With PBE+D3(BJ), we obtain for MoVS₂Se₂ (P-6m2) (on the lattice of WMoS2Se2) a mean distance to the nearest neighbour of 2.440 Å and a mean distance from the V site to its 6 nearest neighbours of 2.465 Å. Calculations on BaS2 (C2/c) (+6.75% shear strain between [100] and [010]) with HSE06 yield a calculated smallest direct gap of 2.551 eV. With SevenNet-0+D3(BJ) (machine-learned potential), we obtain for Ti₂N₂O (Cmc2₁) a shear modulus (Hill average) of 24.52 GPa, a Young's modulus (Hill average) of 60.69 GPa, a Poisson's ratio (Hill average) of 0.238, a longitudinal speed of sound in a polycrystal of 4.852 km/s, a transverse speed of sound in a polycrystal of 2.846 km/s and an elastic Debye temperature of 378.1 K. Calculations on ScInN₂ (P3m1) with GLLB-SC yield a calculated smallest direct gap of 2.661 eV. With PET-MAD-S 1.6 (machine-learned potential), we obtain for AlGa₄P₅ (I-4m2) a shear modulus (Hill average) of 48.96 GPa, a Young's modulus (Hill average) of 121.6 GPa, an elastic constant C11 of 153.3 GPa, an elastic constant C12 of 25.78 GPa, an elastic constant C13 of 56.55 GPa and an elastic constant C33 of 123.3 GPa. Calculations on hexagonal TiZnO₃ (+0.8% uniaxial strain along [11-20]) with PET-MAD-S 1.6 (machine-learned potential) yield a volume of 10.3 Å³/atom. With PBE+D3(BJ), we obtain for WPbN₂Se₂ (P4mm) a volume of 19.7 Å³/atom. With PET-OMat-S (machine-learned potential), we obtain for TiNbAlC (P-3m1) (+1.2% uniaxial strain along [1-100]) an energy relative to the unstrained cell of 1.632 meV/atom and a uniaxial stress, positive in tension of 2.998 GPa.